Simulation summary

We ran PBEsol on Al$_{3}$CoTi$_{2}$ (P4/mmm) and found that its volume is 14.3 Å³/atom.
We ran MS0 on B3AlP3As (Amm2) and found that its volume is 14.4 Å³/atom.